First-principles data

potassium niobate (R3) by r2SCAN meta-GGA -> r2SCAN-calculated ε_inf 4.35 [observed: KNbO3 (Amm2): electronic permittivity = 4.69]
RbYBeS3 (Cmcm) by r²SCAN+rVV10 -> density ρ 3.20 g/cm^3, E_compound − E_competing phases 49 meV atom⁻¹, cohesive energy E_c 4.87 eV/atom